Computed values

| Formula | Space group | System | Functional | Remark | Result | experimental value |
|---|---|---|---|---|---|---|
| Li$_{2}$RuZnC$_{6}$N$_{6}$ | Fm-3m, no. 225 | - | DFT (r2SCAN) | - | heat of formation 0.01 eV per atom | - |
| Cu$_{2}$CdSnSe$_{3}$S | Cm, no. 8 | - | MACE-MPA-0 (machine-learned potential) | - | polycrystalline transverse sound velocity 1.853 km/s; elastic Debye temperature θ$_{D}$ 213.7 K | - |
| W4Al3 | I4/mmm | - | PET-OMat-S (machine-learned potential) | - | V/N 15.7 Å^3/atom | - |
| Ir6Cu3MgZn2 | Cmm2 | - | SOGGA | - | density of states within about 0.4 eV of the Fermi energy 0.708 states/eV per atom; formation energy referenced to the P4mm phases of Ir$_{2}$CuZn and Ir$_{2}$CuMg -6.922 meV/atom | - |
| Pb$_{3}$CdSTe$_{3}$ | R3m, no. 160 | - | DFT (r2SCAN) | - | calculated minimum direct energy gap 1.042 eV | - |
| Pb$_{3}$SnS$_{2}$Se$_{2}$ | R-3m, no. 166 | - | TPSS | doubtful: it includes the strain energy of another functional's geometry | heat of formation -0.56 eV per atom | - |
| zinc-blende aluminum antimonide | - | -2% [111] uniaxial strain | hybrid DFT (HSE06) | - | calculated minimum direct energy gap 2.124 eV | unstrained AlSb (F-43m): smallest direct gap 2.22 eV (300 K) |
| NbRu$_{5}$Al$_{4}$ | P4/mmm, no. 123 | - | DFT (PBEsol) | - | V/N 13.7 Å^3/atom | - |